Simulation summary

Q: What does r2SCAN+rVV10 give for Ba2RhZn (R3m)?
A: The optical dielectric constant (real part, 633 nm) is 0.96 and the imaginary part of the relative permittivity at 633 nm is 12.

Q: What does r²SCAN give for CoFeLaP2 (I-4m2)?
A: The optical dielectric constant (real part, 633 nm) is 3.8 and the imaginary part of the relative permittivity at 633 nm is 18.

Task: estimate the r²SCAN result for AuCaPd2 (P4/mmm).
Answer: optical dielectric constant (real part, 633 nm) 1.5 and imaginary part of the relative permittivity at 633 nm 20

Task: estimate the r²SCAN result for Bi2La5O12 (C2/m).
Answer: optical dielectric constant (real part, 633 nm) 4.8 and imaginary part of the relative permittivity at 633 nm 0.06

Task: estimate the r²SCAN result for BGaMo (Cmcm).
Answer: optical dielectric constant (real part, 633 nm) 17 and imaginary part of the relative permittivity at 633 nm 13

Task: estimate the r²SCAN result for AgLaZr2 (P4mm).
Answer: optical dielectric constant (real part, 633 nm) -6.0 and imaginary part of the relative permittivity at 633 nm 23

Task: estimate the r²SCAN result for C3N4OTi8 (R-3m).
Answer: optical dielectric constant (real part, 633 nm) -2.5 and imaginary part of the relative permittivity at 633 nm 6.3

Q: What does r2SCAN+rVV10 give for RhRuTe6 (P-1)?
A: The optical dielectric constant (real part, 633 nm) is 9.5 and the imaginary part of the relative permittivity at 633 nm is 24.

Task: estimate the r²SCAN result for Y2Pd6Si (Fm-3m).
Answer: optical dielectric constant (real part, 633 nm) 3.6 and imaginary part of the relative permittivity at 633 nm 18

Task: estimate the r²SCAN result for Ca8Rh2Sn (C2/m).
Answer: optical dielectric constant (real part, 633 nm) -2.8 and imaginary part of the relative permittivity at 633 nm 14

Task: estimate the r²SCAN result for CaOsSi (P4/nmm).
Answer: optical dielectric constant (real part, 633 nm) -0.67 and imaginary part of the relative permittivity at 633 nm 8.5

Q: What does r²SCAN give for Ba2Ca3Pt2 (C2/m)?
A: The optical dielectric constant (real part, 633 nm) is -6.2 and the imaginary part of the relative permittivity at 633 nm is 12.

Task: estimate the r²SCAN result for B2NbRu5Zr2 (P4/mbm).
Answer: optical dielectric constant (real part, 633 nm) 21 and imaginary part of the relative permittivity at 633 nm 30

Q: What does r²SCAN give for Al3Ta2Zn (P6_3/mmc)?
A: The optical dielectric constant (real part, 633 nm) is 4.5 and the imaginary part of the relative permittivity at 633 nm is 23.

Task: estimate the r²SCAN result for Nb2Ni12P7 (P-6).
Answer: optical dielectric constant (real part, 633 nm) 0.61 and imaginary part of the relative permittivity at 633 nm 19

Q: What does r²SCAN give for Pd3Cu (Imm2)?
A: The optical dielectric constant (real part, 633 nm) is -9.0 and the imaginary part of the relative permittivity at 633 nm is 21.

Task: estimate the r²SCAN result for Au4BaSr3 (Im-3m).
Answer: optical dielectric constant (real part, 633 nm) -3.3 and imaginary part of the relative permittivity at 633 nm 6.0

Task: estimate the r²SCAN result for CaCu2Ga (R-3m).
Answer: optical dielectric constant (real part, 633 nm) -9.6 and imaginary part of the relative permittivity at 633 nm 5.8

Task: estimate the r²SCAN result for Ir4Nb5Zn (P4/mmm).
Answer: optical dielectric constant (real part, 633 nm) 14 and imaginary part of the relative permittivity at 633 nm 24

Q: What does r²SCAN give for NiIn2 (Fm-3m)?
A: The optical dielectric constant (real part, 633 nm) is -1.2 and the imaginary part of the relative permittivity at 633 nm is 12.

Q: What does r²SCAN give for Ba3In9Pt2 (Immm)?
A: The optical dielectric constant (real part, 633 nm) is -3.3 and the imaginary part of the relative permittivity at 633 nm is 20.

Task: estimate the r²SCAN result for InMgNiPt (F-43m).
Answer: optical dielectric constant (real part, 633 nm) -0.39 and imaginary part of the relative permittivity at 633 nm 14

Q: What does r²SCAN give for CaPd5Au2 (I4/mmm)?
A: The optical dielectric constant (real part, 633 nm) is -5.2 and the imaginary part of the relative permittivity at 633 nm is 15.

Q: What does r²SCAN give for MgMn2Pd5 (I4/mmm)?
A: The optical dielectric constant (real part, 633 nm) is -5.6 and the imaginary part of the relative permittivity at 633 nm is 30.

Task: estimate the r²SCAN result for Hf6ZrTi2 (P6/mmm).
Answer: optical dielectric constant (real part, 633 nm) 4.1 and imaginary part of the relative permittivity at 633 nm 24

Q: What does r²SCAN give for Ga5Zn6 (C2/m)?
A: The optical dielectric constant (real part, 633 nm) is -45 and the imaginary part of the relative permittivity at 633 nm is 33.

Task: estimate the r²SCAN result for B2Hf2Ru (P4/mbm).
Answer: optical dielectric constant (real part, 633 nm) 9.4 and imaginary part of the relative permittivity at 633 nm 20

Task: estimate the r2SCAN+rVV10 result for AsGe2S2 (C2/m).
Answer: optical dielectric constant (real part, 633 nm) 9.5 and imaginary part of the relative permittivity at 633 nm 8.8

Q: What does r²SCAN give for In3Ni8Y (R3m)?
A: The optical dielectric constant (real part, 633 nm) is -9.5 and the imaginary part of the relative permittivity at 633 nm is 16.

Task: estimate the r²SCAN result for Mg9YZn3 (C2/m).
Answer: optical dielectric constant (real part, 633 nm) -24 and imaginary part of the relative permittivity at 633 nm 25

Task: estimate the r²SCAN result for CuErSi (P6_3/mmc).
Answer: optical dielectric constant (real part, 633 nm) -9.5 and imaginary part of the relative permittivity at 633 nm 17

Q: What does r²SCAN give for BPt6Y2Zn (R-3m)?
A: The optical dielectric constant (real part, 633 nm) is 4.4 and the imaginary part of the relative permittivity at 633 nm is 23.